Computed values

[DFT-r2SCAN] ScPd5Sb (P4/mmm): calculated band gap = 0.00 eV